Calculated properties

| crystal | case | method | remark | segregation energy from the same defect in bulk TiSi2 (negative if bound) [eV] |
|---|---|---|---|---|
| diffusion of N on interstitial sites along the (011) twin boundary in TiSi2 of C54 type | a shortest, c longest | PBEsol | not checked against measurements | -0.31 |